{"compound": "amorphous ZrSiO4", "system": "one Kr atom, at one cell's bottleneck, in a ring of 5 Zr, 4 Si and 9 O atoms, centred 1.84 Å from the nearest atom of the undisturbed glass, closest contact Kr to O 2.63 Å", "method": "rev-vdW-DF2 on r2SCAN+rVV10 geometries", "remark": "not checked against measurements; a learned potential made the glass; bonds of the glass change", "barrier to permeation (highest point of the easiest path through the glass, relative to the free gas) [eV]": 2.29, "barrier to diffusion (highest point of the easiest path through the glass, relative to the lowest site) [eV]": 1.69}
{"compound": "gas-phase reaction Ti(N(CH3)2)4 + cyclo[NHSiH2NHSiH2] → Ti(NHSiH2NHSiH2N(CH3)2)(N(CH3)2)3", "system": "second reactant: a molecular model of a silazane ring of two Si; surface modeled: silicon nitride", "method": "ωB97X-D3(BJ)", "remark": "a structure keeps a stray imaginary mode", "reaction entropy at 298 K and 1 bar [J/(mol K)]": -177.7, "zero-point contribution to the reaction enthalpy [kJ/mol]": 8.9}
{"compound": "threefold-coordinated O with a dangling bond (bonded to three Hf) near the a-HfO2/monolayer-WS2 interface", "system": "1.8 Å into the amorphous HfO2 from interface 1, total charge 0, reaction: O-H + H′2 → O-H′ + HH′", "method": "RPBE", "remark": "one path at one site in one model; an end point may not be fully relaxed; more than one step, with one saddle converged; not checked against measurements", "forward barrier [eV]": 1.08}
{"compound": "amorphous In-Ga oxide (In:Ga = 1:5)", "system": "O atom (neighbours Ga at 1.88 Å (which has 4 O), Ga at 2.04 Å (4 O), Ga at 2.04 Å (4 O), In at 2.19 Å (6 O); 2.34 Å from the defect) at interstitial H (charge -1; as H on metal; nearest metals Ga at 1.6 Å, Ga at 1.9 Å, Ga at 2.6 Å, Ga at 2.9 Å and Ga at 3.0 Å)", "method": "LAK ΔSCF on r2SCAN geometries", "remark": "not checked against measurements; a learned potential made the glass; usually not the lowest form at this charge; without the cell's charged background, about 0.2 eV higher per unit of positive charge", "core-level O 1s binding-energy shift (relative to its element's mean in the defect-free film) [eV]": 0.22}
{"compound": "OsSi", "space_group": "#221", "system": "unsupported (110) film with a thickness of 1.87 nm, made, 9 atomic layers, 300 K, current along [001]", "method": "PBEsol on rescaled r2SCAN geometries", "remark": "not checked against measurements", "ballistic conductance per width [G₀/nm]": 16.0, "ballistic conductance per cross-sectional area [×10¹⁵ S/m²]": 0.662, "ratio to the bulk's ballistic conductance per area": 1.49, "ratio to the bulk's conductivity (at the same constant relaxation time)": 0.928}
{"compound": "gaseous Si(NCO)3", "system": "name: tris(isocyanato)silicon", "method": "binary-encounter-Bethe (BEB) theory on G0W0 levels//ωB97X-D3(BJ)", "remark": "not checked against measurements", "total electron-impact ionization cross section at 70 eV [Å²]": 15.7, "total electron-impact ionization cross section at 100 eV [Å²]": 16.0, "total electron-impact ionization cross section at 200 eV [Å²]": 13.5, "total electron-impact ionization cross section at 500 eV [Å²]": 8.29, "total electron-impact ionization cross section at 1000 eV [Å²]": 5.13}
{"compound": "S grain-boundary diffusion in fcc Ir along the Σ5 (210)[001] symmetric tilt boundary", "method": "RPBE", "remark": "the same calculation in r2SCAN missed its lab check", "migration barrier of the pair of substitutional S and a vacancy on Ir sites (along [001]) [eV]": 1.53, "migration barrier of the pair of substitutional S and a vacancy on Ir sites (along [1-20]) [eV]": 1.78, "migration barrier of the S interstitial or interstitialcy (along [001]) [eV]": 1.10, "migration barrier of the S interstitial or interstitialcy (along [1-20]) [eV]": 1.39}
{"compound": "an extra Sn atom in organosilicate glass (SiCOH) with one methyl group to each Si", "system": "charge +1, Fermi level at mid-gap, mean over cells' lowest sites", "method": "DD-PBE0 on r2SCAN geometries", "remark": "not checked against measurements; the glass is a bond-switching model", "solution energy (against a free Sn atom) [eV]": -0.51}
{"compound": "cubic GaAs", "system": "S atom occupying an As lattice site neighboring a vacant As site (SAs–VAs), in the lowest form on its migration path", "method": "GGA-PBEsol", "remark": "a rival form or path lies close; the same calculation in r2SCAN missed its lab check", "relaxation volume (charge -2, Fermi level at the valence band top) [Å³]": -15.6, "relaxation volume (charge -2, Fermi level at the conduction band bottom) [Å³]": -49.8}
{"compound": "zinc blende Si0.5Ge0.5", "system": "Sn atom occupying a Ge lattice site neighboring a vacant Si site (SnGe–VSi), an ordered alloy, charge 0, spin 1, about C3v symmetry, nucleus: Ge with 4 Si at 2.39 to 2.41 Å, 4.01 Å from the atom with the most spin, mean of 6 alike", "method": "HSE", "remark": "the ground state is unsure; probably depends on the cell's size", "net spin on the atom (in its Voronoi cell) [electrons]": 0.029, "net s spin on the atom (in its PAW sphere) [electrons]": 0.002, "net p spin on the atom (in its PAW sphere) [electrons]": 0.017, "net d spin on the atom (in its PAW sphere) [electrons]": 0.001}
{"compound": "gaseous In(NMe3)", "system": "name: (trimethylamine)indium", "method": "G0W0@ωB97X-D3(BJ)//ωB97X-D3(BJ)", "remark": "not checked against measurements", "binding energy of occupied level 1 (counted from the highest, with levels of like energy grouped) [eV]": 4.6, "binding energy of occupied level 2 (counted from the highest, with levels of like energy grouped) [eV]": 8.5, "binding energy of occupied level 3 (counted from the highest, with levels of like energy grouped) [eV]": 8.9, "binding energy of occupied level 4 (counted from the highest, with levels of like energy grouped) [eV]": 10.8, "binding energy of occupied level 5 (counted from the highest, with levels of like energy grouped) [eV]": 11.2, "binding energy of occupied level 6 (counted from the highest, with levels of like energy grouped) [eV]": 13.6}
{"compound": "gaseous TiCp2Me", "system": "name: bis(cyclopentadienyl)(methyl)titanium", "method": "binary-encounter-Bethe (BEB) theory on G0W0 levels//ωB97X-D3(BJ)", "remark": "not checked against measurements", "total electron-impact ionization cross section at 8 eV [Å²]": 0.126, "total electron-impact ionization cross section at 10 eV [Å²]": 1.25, "total electron-impact ionization cross section at 12 eV [Å²]": 3.05, "total electron-impact ionization cross section at 15 eV [Å²]": 6.76, "total electron-impact ionization cross section at 20 eV [Å²]": 13.6, "total electron-impact ionization cross section at 30 eV [Å²]": 23.4}